Simulation summary

compound	symmetry	method	mean Fe–neighbor distance (10 nearest neighbors) [angstrom]	mean Cr–neighbor distance (10 nearest neighbors) [angstrom]
FeCrRhRuP4	Pm	PBEsol	2.495	2.497